Calculated properties

Compound	System	Method	Remark	Effective formation energy at 300 °C relative to the stoichiometric bulk crystal [eV]
Ni vacancy on Al/Ni-terminated D513 Ni2Al3(11-20)	unreconstructed	RPBE	not checked against measurements; this ideal face wouldn't be stable in equilibrium	0.28
Si atom adsorbed on the Si-terminated C49-ZrSi2(021) surface	unreconstructed	RPBE	not checked against measurements; another, rearranged cut of this plane is lower; this ideal face wouldn't be stable in equilibrium	-0.47